Simulation summary

cubic BN (F-43m) with O on 6.25% of the N sites (5.3×10²¹ cm⁻³), periodic array of neutral dopants, at the undoped r2SCAN lattice, no spin-orbit coupling | HSE06 on r2SCAN geometries (remark: this method missed its lab check) | computed change in the gap between the host-like VBM and CBM on doping -0.082 eV
α-Al2O3 (R-3c), Ru on Al's site, charge -2, spin 1/2, about C1 symmetry, nucleus: O with 4 Al at 1.79 to 2.09 Å, 4.31 Å from the atom with the most spin | r2SCAN on HSE06 geometries (remark: this charge is never the stable one) | nuclear quadrupole coupling constant of ¹⁷O -2.18 MHz | local spin population from Voronoi analysis 0.003 electrons
one F atom on free-standing graphene with a divacancy whose 4 rim atoms are replaced by N | transition-state theory on RPBE-D3(0) on r2SCAN+rVV10 geometries (remark: not checked against measurements; the atom probably desorbs more easily than it passes; rough, by a factor of ten or more; no tunnelling) | decadic logarithm of the rate coefficient in s⁻¹ for surmounting the through-sheet barrier from the landing site at 25 °C -25.7 | decadic logarithm of the rate coefficient in s⁻¹ for surmounting the through-sheet barrier from the landing site at 400 °C -4.4
indium gallium oxide (amorphous, 3 In per 1 Ga), In atom (bonded to 5 O at 2.12 to 2.27 Å), pristine, quenched model 6 | r2SCAN with semicore states (remark: such values missed their lab check, which had only other elements; a learned potential made the glass) | indium-115 quadrupolar coupling C_Q -130 MHz
MgO (Fm-3m), F on O's site next to Ti on Mg's site, charge +1, spin 1, about C4v symmetry, nucleus: O with 6 Mg at 2.08 to 2.15 Å, 3.62 Å from the atom with the most spin, mean of 4 alike | PBEsol on HSE06 geometries | isotropic hyperfine parameter a for ¹⁷O -0.33 MHz | ¹⁷O dipolar hyperfine coupling T (A∥ = a_iso + 2T) -0.26 MHz | nuclear quadrupole coupling constant of ¹⁷O 0.34 MHz | local spin population from Voronoi analysis 0.002 electrons
otherwise clean Si0.75Ge0.25(001)-2×1, band of the bend of SiH bonded to three Si (2 modes per cell) at the reacting site before the step Cl* + H* → HCl(g) (at neighbouring atoms of two dimers in one row (Si-Cl and Si-H)), simulation cell of 2.4 nm² | rev-vdW-DF2 (remark: not checked against measurements) | integrated IR absorption intensity per cell, polarised along the surface normal 0.0 km/mol
vapor-phase ligand metathesis of Sn(CH3)4 with SiH2Cl2 giving Sn(CH3)3Cl and SiH2ClCH3 | CCSD(T)//ωB97X-D3(BJ) (remark: not checked against measurements; part of the path wasn't followed, so the barrier may be higher; its basis overbinds saddles with such heavy atoms, so the barrier is probably too low) | enthalpic barrier at 298 K from infinitely separated reactants along the singlet reaction path 155.4 kJ/mol
amorphous In-Zn oxide (In:Zn = 1:1), O atom (bonded to 2 In and 2 Zn; 2.96 Å from the defect) at an O vacancy with one H 2.0 Å away (charge -1; as H on metal; the missing O was bonded to 3 In and 1 Zn; the metals nearest to the vacant site are Zn at 1.5 Å, In at 2.0 Å, In at 2.3 Å, In at 2.8 Å and In at 3.0 Å) | r²SCAN (remark: such values missed their lab check; a learned potential made the glass; it may ionize in a larger cell; metals trap two of the electrons, and in HSE06 such forms are almost never as stable as charge +1) | electric quadrupole coupling constant C_Q of the O-17 nucleus 1.47 MHz | electric-field-gradient (EFG) asymmetry η 0.32
NH3-assisted hydrolysis of the Sn–O bond in the SnO2 cluster model Sn(OH)3-OSn(OH)3 in aqueous solution, 3 extra explicit H2O, [etchant] = 1 M, hydrolysis pathway | LC-ωPBE-D3(BJ)/SMD//B3LYP-D4 (remark: this method missed its lab check; includes the metal's uptake of water; the metal may hold too few waters; forms with a further bridge, which can be much lower, were left out) | relative Gibbs energy of the pre-reactive complex (25 °C, separated reactants as zero) -125.0 kJ/mol | relative Gibbs free energy of the Sn–O cleavage TS at 25 °C (separated reactants = 0) -77.1 kJ/mol | product-complex free energy at 25 °C, referenced to the free reactants -82.0 kJ/mol
beta-Ga2O3, complex formed by substitutional titanium on the gallium site and a gallium monovacancy, charge +1, spin 1/2, on the Ga site with 4 O at a mean 1.84 Å and the Ga site with 4 O at a mean 1.84 Å, about C2 symmetry, nucleus: O with 2 Ga at 1.98 to 1.99 Å, with the most spin, mean of 2 alike | r2SCAN on HSE06 geometries (remark: the ground state is unsure; may be spin-contaminated) | nuclear quadrupole coupling constant of ¹⁷O -14.4 MHz | local spin population from Voronoi analysis 0.912 electrons
the gas-phase ligand exchange Pt(CH3)3Cp + AlCl3 → Pt(CH3)2CpCl + Al(CH3)Cl2 | PW6B95-D3(BJ)//ωB97X-D3(BJ) (remark: not checked against measurements) | H(products) − H(reactants) at 298 K 64.3 kJ/mol
thermal ALD of CoAl on Al/Co-terminated CoAl(110) from Co(iPr-amd)2, then AlI3, then H2, doses: 10 Pa for 2 s then 100 Pa for 10 s then 100 Pa for 10 s, with 5 s purges, iPr-amd: N,N'-diisopropylacetamidinate | a mean-field microkinetic model on optB88-vdW//rev-vdW-DF2 (worse than guessing on published processes) (remark: this model missed its lab check; the precursor already loosens a ligand as it lands; the model has no sink for the precursor's carbon, so any that stays limits growth; no growth of CoAl, with solid AlN favoured; that may be false, as this functional puts deposition too far uphill) | net growth per cycle (GPC) of Co at 100 °C 0.0060 atoms/nm²